Computed values

a single Cu adatom on Co(0001) with Ti in a quarter of its top layer by transition-state theory on RPBE (remark: not checked against measurements; the added element's arrangement is assumed) => single-path hopping rate in the most favourable direction at 25 °C 86000 s⁻¹, single-path hopping rate in the most favourable direction at 100 °C 2.8e+06 s⁻¹, single-path hopping rate in the most favourable direction at 250 °C 1.5e+08 s⁻¹, single-path hopping rate in the most favourable direction at 400 °C 1.3e+09 s⁻¹
amorphous SiO2 with 4.1 Si-CH3 per nm², reaction aniline → NHPh* + H* (by N-H scission, opening one of the surface's Si-O bonds), 1.45 nm² cell by rev-vdW-DF2//r²SCAN+rVV10 (remark: not checked against measurements; may include the release of crowding strain; one patch of a glass that a learned potential made; the slab may have a lower form) => energy change of reaction from isolated reactants to adsorbed products -0.22 eV
amorphous InGaZnO4 of low density (5.24 g/cm³), Zn atom (bonded to 3 O; to 4 O without the defect; 3.02 Å from the defect) at an O vacancy (charge 0; the missing O was bonded to 1 In, 1 Ga and 1 Zn; nearest metals Ga at 1.5 Å, In at 1.9 Å, Zn at 3.0 Å, Zn at 3.4 Å and Zn at 3.7 Å) by HSE06 on r²SCAN geometries (remark: such values missed their lab check; a learned potential made the glass) => zinc-67 quadrupolar coupling C_Q 49.3 MHz
thermal ALD of Ru on Ru(0001) from Ru(cymene)(chd), then O2, then H2, doses: 10 Pa for 2 s then 100 Pa for 10 s then 100 Pa for 10 s, with 5 s purges, chd: 1,3-cyclohexadiene, cymene: p-cymene by a mean-field microkinetic model on optB88-vdW//rev-vdW-DF2 (worse than guessing on published processes) (remark: this model missed its lab check; the model has no sink for the precursor's carbon, so any that stays limits growth) => bottom of the ALD process temperature window, scan of 50–400 °C 175 °C
nickel–molybdenum neutral-atom pair in isolation, b = 0 trajectory on the lowest electronic state found, as a function of relative translational energy by scalar-relativistic ωB97M-V (remark: not checked against measurements) => distance of closest approach at 1 eV 1.807 angstrom, distance of closest approach at 3 eV 1.664 angstrom, distance of closest approach at 10 eV 1.460 angstrom, distance of closest approach at 30 eV 1.253 angstrom, distance of closest approach at 100 eV 1.015 angstrom, distance of closest approach at 300 eV 0.803 angstrom
reaction 1/2 [RhCl3]2(g) → Rh(s) + 3/2 Cl2(g) by ωB97M-V with measured sublimation enthalpies (remark: this method missed its lab check) => ΔHr at 298 K 0.31 eV
TiCl4 on W(110) bearing a (2×1) half layer of O at threefold sites, coverage 0.88 per nm², reacted: split into TiCl3 (on O and W) and Cl (on W), 1 Ti-Cl bond opened by vdW-DF2 (remark: not checked against measurements; other products may be lower) => E_ads for reactive adsorption from the gas phase (negative if exothermic) -1.10 eV
gas-phase dissociative electron attachment e⁻ + SiMe2(nPr) → SiMe2⁻ + nPr by ωB97M-V//ωB97X-D3(BJ) (remark: not checked against measurements) => minimum energy thermochemically required for the reaction at 0 K 2.07 eV